## cubic BaZrO$_3$ (Pm$\bar{3}$m)
DFT-PBE results
average electron effective mass: 0.50 m0

## LiAgTaNbO$_6$ (R3)
DFT-PBEsol results
mean atomic volume: 11.4 Å3/atom

## TlGaS$_2$ (I4/mcm)
DFT-PBEsol results
directionally averaged hole effective mass (harmonic mean): 0.606 m0

## CdSn$_5$O$_6$ (Cm)
vdW-DF results
directionally averaged hole effective mass (harmonic mean): 1.155 m0

## K$_2$CdSiSe$_4$ (I$\bar{4}$)
PET-OMAD-S (machine-learned potential) results
elastic modulus C$_{11}$: 52.04 GPa
elastic modulus C$_{12}$: 20.42 GPa
elastic modulus C$_{13}$: 17.81 GPa
elastic modulus C$_{33}$: 21.00 GPa
elastic modulus C$_{44}$: 9.07 GPa

## tetragonal Pb2HfRuO6 (I4/m), under biaxial strain of +2.4% in the (110) plane, other dimensions fixed
CHGNet 0.3.0 (machine-learned potential) results
strain energy E$_s$: 16.48 meV/atom
average of the two in-plane principal stresses (tension taken as positive): 8.180 GPa

## tetragonal EuSrVO4 (I4mm), under uniaxial strain of -1% in the [100] direction
PET-OMat-S (machine-learned potential) results
mean atomic volume: 13.5 Å3/atom

## Pb$_2$TiSnO$_6$ (Pmm2), under biaxial strain of +1.5% in the (001) plane
SevenNet-l3i5 (machine-learned potential) results
strain energy E$_s$: 3.594 meV/atom
average of the two in-plane principal stresses (tension taken as positive): 2.882 GPa